Calculated properties

As vacancy in the interfacial region between HfO2 and the Ga-terminated GaAs(001) substrate, d = 4.7 Å from interface 1 on the GaAs side, upper GaAs (001) face with cation termination contacting HfO2, 4×Ga coordination by TASK (remark: one site in one model; one charge is only metastable; the same calculation in HSE06 missed its lab check) → defect transition level (+3/+2) above E_V of GaAs -0.24 eV, defect transition level (+3/+1) above E_V of GaAs -0.42 eV, defect transition level (+2/+1) above E_V of GaAs -0.61 eV
As vacancy in the interfacial region between Al2O3 and the Ga-terminated GaAs(001) substrate, d = 4.7 Å from interface 1 on the GaAs side, upper GaAs (001) face with cation termination contacting Al2O3, 4×Ga coordination by DFT-r2SCAN (remark: one site in one model; one charge is only metastable; a nearby site is lower; a lower state of another sort isn't counted; the same calculation in HSE06 missed its lab check) → defect transition level (+3/+2) above E_V of GaAs -0.18 eV, defect transition level (+3/+1) above E_V of GaAs -0.32 eV